Simulation summary

Q: What does rev-vdW-DF2 give for CH3C(C)(O)O* dissociation into CH3C(O)O* and C* on Ir(100)?
A: The transition-state C–C bond length for the bond being broken is 2.00 angstrom, the imaginary frequency of the transition state (magnitude, rigid slab) is 494 cm^-1, the net Bader charge on the adsorbate in the activated complex is -0.90 e and the ZPVE correction to the forward barrier height is -0.04 eV.